Computed values

a Ba3Sr(11-20) slab (No. 187) (6.4 Å film) was studied in HSE06, where its computed band gap equals 0.0 eV.
Within r2SCAN+SOC, KAgF3 (Pnma) is found to have a computed band gap of 0.0 eV.
Within HSEsol, a SrTiNiAs2(100) slab (No. 119) (3.9 Å film) is found to have a computed band gap of 1.3 eV.
Within optB88-vdW, a MgZrPdCu(110) slab (No. 216) (6.8 Å film) is found to have a computed band gap of 0.0 eV.
Within HSE06+D3, HfSnPtSe6 (No. 8) is found to have a computed band gap of 1.6 eV.
Within N12, SrCa3SiGe (Pm) (remark: doubtful: the gap is so narrow that the bands may be crossed or inverted) is found to have a computed band gap of 0.1 eV.
Bi2SeTe2 (No. 12) was studied in HSE06+D3, where its computed band gap equals 0.7 eV. In experiments on Bi2SeTe2 (R-3m), the band gap is 0.3 eV (n-type).
In3Ga3As2Sb4 (C222) was studied in HSE12s, where its computed band gap equals 0.0 eV.
a Ca2AlGeAs(010) slab (No. 11) (12.7 Å film) was studied in r2SCAN, where its computed band gap equals 0.6 eV.
Ru3Pt2Ni (No. 156) was studied in r2SCAN, where its computed band gap equals 0.0 eV.
Within PBEsol, a Nb7Ru(100) slab (No. 139) (4.6 Å film) is found to have a computed band gap of 0.0 eV.
an Au3Ag5(100) slab (No. 119) (10.2 Å film) was studied in HISS, where its computed band gap equals 0.0 eV.
Within optB86b-vdW, CuBi3O6 (No. 10) is found to have a computed band gap of 0.5 eV.
a LaCuO3(110) slab (No. 57) (7.6 Å film) was studied in r2SCAN, where its computed band gap equals 0.8 eV.
Within WC, a (11-20) film of BaCu2Al (about 13 Å thick (on the ordered crystal's own axes), with Ca for the outermost Ba) is found to have a computed band gap of 0.0 eV.
a BaPd2SnSb(010) slab (No. 11) (9.3 Å film) was studied in HISS, where its computed band gap equals 0.0 eV.